Calculated properties

Q: What does r2SCAN + spin-orbit coupling give for CsKHgS₂ (#67)?
A: The magnitude of the valence-band spin splitting is 0.00 meV, the valence-band spin-splitting coefficient α is 0.00 eV Å, the spin-orbit-induced spin splitting in the conduction band is 0.00 meV and the conduction band spin splitting parameter α_c is 0.00 eV Å.

Task: estimate the DFT-r2SCAN result for LaCoPN (#129).
Answer: modulus of elasticity in shear 95.6 GPa, tensile modulus 240 GPa, ν 0.26, D_calc 6.96 g/cm3, bulk modulus B 163 GPa and universal anisotropy index A^U 0.04

Task: estimate the r2SCAN+rVV10 result for Rb2InHCl6 (Cm).
Answer: effective mass of holes at 5° to the ab-plane normal 2.6 mₑ, hole effective mass along [010] 4.3 mₑ and hole effective mass m_h* at 5° from [100] 10 mₑ

Task: estimate the DFT-r2SCAN result for Sc₃MgN (#221).
Answer: number of 3d electrons per scandium atom in filled states 1.8, DOS-weighted average of E − E_F over occupied Sc 3d states -1.34 eV, number of 2p electrons per nitrogen atom in filled states 4.3 and DOS-weighted average of E − E_F over occupied N 2p states -4.01 eV

Q: What does DFT-r2SCAN give for BaSrPd2 (Pmc21)?
A: The avg. Bader charge (Ba) is 1.12 e, the avg. Bader charge (Sr) is 1.31 e and the avg. Bader charge (Pd) is -1.22 e.

Task: estimate the DFT-r2SCAN result for Sc₄TiTa₃N₈ (#166).
Answer: electronic density of states N(E_F) with SO coupling 0.34 per eV per atom and binding energy per atom relative to free atoms (SOC included) 6.91 eV per atom

Q: What does DFT-r2SCAN give for B2 CaTl?
A: The density of states at the Fermi level is 0.45 per eV per atom.

Task: estimate the DFT-r2SCAN result for Cu₄GaP₁₀ (#160).
Answer: σ_abs/V for a small spherical nanoparticle in water at λ = 400–700 nm 5.8 μm²/μm³ and σ_abs/V for a small spherical nanoparticle in water at λ = 700–1350 nm 2.6 μm²/μm³

Task: estimate the r2SCAN+U shifted to the HSE06 gap result for Ni2Mn3W(PO4)6 (P1).
Answer: zero-frequency electronic refractive index 1.91, electronic part of the relative permittivity (ε_el) 3.66, refractive index n (λ = 589 nm) 1.97, optical anisotropy Δn in the long-wavelength limit 0.057, birefringence at a wavelength of 589 nm 0.081 and direct absorption edge (α = 1 μm⁻¹) 1.53 eV

Q: What does r2SCAN+U give for BaVMo₂O₈ (#164)?
A: The electric field gradient V_zz at Ba is -19.2 ×10²¹ V/m², the barium electric field gradient (EFG) asymmetry parameter is 0.00, the absolute value of the nuclear quadrupole coupling constant of barium is 110 MHz, the highest zero-field quadrupole resonance frequency of the Ba nuclei is 54.8 MHz, the electric field gradient V_zz at V is -0.60 ×10²¹ V/m² and the vanadium electric field gradient (EFG) asymmetry parameter is 0.00.

Task: estimate the DFT-r2SCAN result for CuMn₃Cr₈S₁₆ (#160).
Answer: number of 3p electrons per sulfur atom in filled states 4.8 and DOS-weighted average of E − E_F over occupied S 3p states -3.37 eV

Task: estimate the r2SCAN + spin-orbit coupling result for ordered Mg₀.₅Zn₀.₅S (#160).
Answer: split-off energy Δ_so 0.063 eV, magnitude of the valence-band spin splitting 0.00 meV and spin-orbit-induced spin splitting in the conduction band 0.00 meV

Task: estimate the r2SCAN+rVV10 result for MgSn5Te6 (C2/m).
Answer: nearest-neighbour bond length d(Mg–Te) 3.02 Å and nearest-neighbour bond length d(Sn–Te) 3.12 Å

Q: What does DFT-r2SCAN give for Rb₂Pu₃O₈(SeO₃)₂ (#2)?
A: The atomic volume is 17.9 Å^3/atom.

Task: estimate the DFT-r2SCAN result for Gd₃MgPdCd₂Ga₂ (#38).
Answer: atomic volume 22.4 Å^3/atom

Task: estimate the r2SCAN+rVV10 result for Cs₂Ce₂PuSe₆ (#12).
Answer: density of states at the Fermi level 1.23 per eV per atom

Task: estimate the DFT-r2SCAN result for Ca₂PtAl₃ (#166).
Answer: real part of the dielectric function at 633 nm -11 and imaginary relative permittivity (2nk) at 633 nm 15

Task: estimate the r2SCAN+rVV10 result for CsNbS3 (P21/m).
Answer: conduction-band density-of-states effective mass 1.4 mₑ, conduction-band effective DOS at 300 K 4.3e+19 cm⁻³, energy difference between the first and second conduction bands 0.98 eV, hole effective mass 1.0 mₑ, m_dh* 2.0 mₑ and effective density of states in the valence band at 300 K 7.3e+19 cm⁻³

Q: What does DFT-r2SCAN give for ordered PdZn₂Ga₀.₅Al₀.₅ (#187)?
A: The atomic volume is 15.4 Å^3/atom.

Task: estimate the DFT-r2SCAN result for BaIn₈ (#139).
Answer: spectral reflectance R(λ) at 450 nm 81 %, spectral reflectance R(λ) at 550 nm 80 %, spectral reflectance R(λ) at 633 nm 80 % and spectral reflectance R(λ) at 650 nm 80 %

Task: estimate the DFT-r2SCAN result for Cu2AuSn4 (R-3m).
Answer: bare conduction-electron plasma energy E_p 7.32 eV, smallest principal value of unscreened ħω_p 6.65 eV, lowest-energy plasmon 13.66 eV, plasmonic quality factor −ε_1/ε_2 at 633 nm 0.85, solar absorptance of an opaque sample 22 % and visible transmittance T_vis at a film thickness of 10 nm 15 %

Task: estimate the DFT-r2SCAN result for CoInUS3 (Cmcm).
Answer: atomic volume 23.6 Å^3/atom

Task: estimate the DFT-r2SCAN result for MnCoAlSi (Pmmm).
Answer: Mn 3d PDOS at E_F (states/eV/Mn atom) 0.85, Co 3d PDOS at E_F (states/eV/Co atom) 0.21, Al 3p PDOS at E_F (states/eV/Al atom) 0.079 and Si 3p PDOS at E_F (states/eV/Si atom) 0.087

Task: estimate the r2SCAN+U+rVV10 result for RbMnSeCl₆ (#1).
Answer: opposite-spin valence band edge below the VBM 0.10 eV and E_CBM(opposite spin) − E_CBM 1.77 eV

Q: What does r2SCAN+rVV10 give for ZrTeS (#156)?
A: The number of 4d electrons per zirconium atom in filled states is 2.7, the number of 5s electrons per tellurium atom in filled states is 1.8, the DOS-weighted average of E − E_F over occupied Te 5s states is -11.17 eV, the number of 5p electrons per tellurium atom in filled states is 4.3, the DOS-weighted average of E − E_F over occupied Te 5p states is -2.65 eV and the number of 3p electrons per sulfur atom in filled states is 4.6.

Task: estimate the DFT-r2SCAN result for Sr2MgCu3Ge4 (P-4m2).
Answer: ρλ along the worst axis 29.7 ×10⁻¹⁶ Ω m²

Q: What does DFT-r2SCAN give for Ra₂CdB₆O₁₂ (#148)?
A: The ΔE_hull is 0.0 meV per atom, the crystal binding energy relative to isolated atoms is 6.26 eV per atom, the D_calc is 5.14 g/cm3 and the formation energy per atom including spin-orbit coupling is -2.676 eV per atom.

Task: estimate the r2SCAN+rVV10 result for K2CaMgSb2 (P-4m2).
Answer: electric field gradient V_zz at Sb -17.9 ×10²¹ V/m², antimony electric field gradient (EFG) asymmetry parameter 0.64, absolute value of the nuclear quadrupole coupling constant of antimony 235 MHz and highest zero-field quadrupole resonance frequency of the Sb nuclei 65.9 MHz

Task: estimate the DFT-r2SCAN result for RbTl₂Zn₂F₇ (#139).
Answer: energy spacing of the two uppermost valence bands 0.00 eV

Q: What does r2SCAN+U give for KMn(SO₄)₂ (#12)?
A: The atomic volume is 14.0 Å^3/atom.

Q: What does r2SCAN+rVV10 give for C₁₂H₁₄I₂N₂ (#14)?
A: The effective electron mass in the a direction is 4.5 mₑ and the electron effective mass along b is 8.1 mₑ.

Task: estimate the DFT-r2SCAN result for SrZnOTe (Cmc21).
Answer: electric field gradient V_zz at Sr -8.43 ×10²¹ V/m², strontium electric field gradient (EFG) asymmetry parameter 0.79, absolute value of the nuclear quadrupole coupling constant of strontium 62.2 MHz, highest zero-field quadrupole resonance frequency of the Sr nuclei 9.81 MHz, electric field gradient V_zz at Zn -8.03 ×10²¹ V/m² and zinc electric field gradient (EFG) asymmetry parameter 0.14